## α-cristobalite SiO₂(101) surface with 4.9 single silanol groups per nm², surface O atom (bonded to Si, and to B of the adsorbate; 0.3 Å below the adsorbate-free surface's top heavy atom) beside the adsorbed product of the step B-O-H* + HfCl4 → B-O-HfCl3* + HCl (earlier: BCl3 binds at O-H and loses Cl as HCl, then H2O replaces the grafted group's Cl with OH, releasing HCl (twice)), θ = 0.61 nm⁻²
PBEsol ΔSCF on r2SCAN+rVV10 geometries results
remark: its lab check passed, but had no case like this; the product may have lower forms
core-level O 1s binding energy (from the vacuum level of the adsorbate-free surface, calibrated to one measured line): 538.40 eV
core-level O 1s binding-energy shift (relative to the substrate's own line): 0.46 eV

## bare alpha-Al₂O₃ (0001), surface O atom (bonded to 2 Al, and to Ge of the adsorbate; 0.1 Å above the adsorbate-free surface's top heavy atom) beside reacted GeCl4 (split into Cl3Ge (on Al and O) and Cl (on Al)), θ = 0.73 nm⁻²
PBEsol ΔSCF on r2SCAN+rVV10 geometries results
remark: its lab check passed, but had no case like this; other products may be lower
core-level O 1s binding energy (from the vacuum level of the adsorbate-free surface, calibrated to one measured line): 537.36 eV
core-level O 1s binding-energy shift (relative to the substrate's own line): 1.89 eV

## amorphous HfO₂ bearing 6.7 OH groups per square nanometer, surface O atom (bonded to H and 2 Hf, and to Hf of the adsorbate; donating an H bond to O; 2.5 Å below the adsorbate-free surface's top heavy atom) beside intact adsorbed HfF4, θ = 0.84 nm⁻²
PBEsol ΔSCF on r2SCAN+rVV10 geometries results
remark: its lab check passed, but had no case like this; one small patch, and a learned potential made the glass
core-level O 1s binding energy (from the vacuum level of the adsorbate-free surface, calibrated to one measured line): 535.77 eV
core-level O 1s binding-energy shift (relative to the substrate's own line): 1.25 eV